Computed values

Q: What does DFT (r2SCAN) give for Zr<sub>2</sub>PdCu (space group Amm2)?
A: The atomic volume is 18 Å^3/atom.